Calculations on MoO2Cl2 adsorbed on a full inhibitor layer of acetylacetone (enol) (bound by Hacac → C5H7O2* + ½ H2; 3.4 per nm²) on TiN(100) (clean surface) (1.78 nm² surface unit cell) with optB88-vdW//r²SCAN+rVV10 (remark: not checked against measurements; the adsorbed precursor is ionized, so this holds only at about one per cell) yield a molecular ΔE_ads (negative for binding) of -1.07 eV.
With rev-vdW-DF2//r²SCAN+rVV10, we obtain for dicarbonyl(methylcyclopentadienyl)(nitrosyl)molybdenum adsorbed on a full inhibitor layer of (dimethylamino)trimethylsilane (bound by SiMe3(NMe2) → SiC5H14N* + ½ H2; 2.0 per nm²), less one molecule per cell, on bare (110) face of tungsten (1.48 nm² surface unit cell) (remark: not checked against measurements) a molecular ΔE_ads (negative for binding) of -5.53 eV.
Calculations on RuO4 adsorbed on a full inhibitor layer of acetylacetone (enol) (bound by Hacac → C5H7O2* + ½ H2; 2.5 per nm²) on bare (0001) face of ruthenium (1.57 nm² surface unit cell) with rev-vdW-DF2//r²SCAN+rVV10 (remark: not checked against measurements; its electronic state is in doubt) yield a molecular ΔE_ads (negative for binding) of -1.41 eV.
With optB88-vdW//r²SCAN+rVV10, we obtain for SiH4 adsorbed on a-SiO₂ with an OH site density of 4.1 sites/nm² (1.45 nm² surface unit cell) (remark: not checked against measurements; one patch of a glass that a learned potential made; the slab has a lower form) a molecular ΔE_ads (negative for binding) of -0.44 eV.
Calculations on H2 adsorbed on a full inhibitor layer of (dimethylamino)trimethylsilane (bound by SiMe3(NMe2) + H* → SiC3H9* + C2H7N; 2.5 per nm²) on a-HfO₂ with an OH site density of 6.7 sites/nm² (1.19 nm² surface unit cell) with optB88-vdW//r²SCAN+rVV10 (remark: r2SCAN+rVV10 missed its lab check on layers' densities and losses; one patch of a glass that a learned potential made) yield a molecular ΔE_ads (negative for binding) of -0.17 eV.
With rev-vdW-DF2//r²SCAN+rVV10, we obtain for MoCl5 adsorbed on a full inhibitor layer of benzotriazole (bound by benzotriazole + NH2* → C6H4N3* + NH3; 3.4 per nm²), less one molecule per cell, on amorphous Si3N4 with 4.3 NH2 and 4.3 NH per nm² (1.16 nm² cell) (remark: not checked against measurements; one patch of a glass that a learned potential made; the slab has a lower form) a molecular ΔE_ads (negative for binding) of -1.07 eV.
Calculations on iodoethane adsorbed on amorphous Al2O3 with 7.2 OH per nm² (1.11 nm² cell) with optB88-vdW//r²SCAN+rVV10 (remark: not checked against measurements; one patch of a glass that a learned potential made; the slab has a lower form) yield a molecular ΔE_ads (negative for binding) of -0.76 eV.
With optB88-vdW//r²SCAN+rVV10, we obtain for (diisopropylamino)silane adsorbed on a full inhibitor layer of butanethiol (bound by BuSH → C4H9S* + ½ H2; 6.1 per nm²) on bare (111) face of copper (1.48 nm² surface unit cell) (remark: not checked against measurements) a molecular ΔE_ads (negative for binding) of -0.54 eV.
With r²SCAN+rVV10, we obtain for RuO4 adsorbed on bare (110) face of molybdenum (1.12 nm² surface unit cell) a molecular ΔE_ads (negative for binding) of -8.91 eV.
Calculations on HfCl4 adsorbed on a full inhibitor layer of trimethoxy(propyl)silane (bound by Si(nPr)(OMe)3 + H* → SiC5H13O2* + CH4O; 2.3 per nm²), less one molecule per cell, on hydroxylated m-ZrO₂(1̄11) surface (4.5 bridging OH/nm²) (1.33 nm² surface unit cell) with r²SCAN+rVV10 (remark: not checked against measurements) yield a molecular ΔE_ads (negative for binding) of -3.21 eV.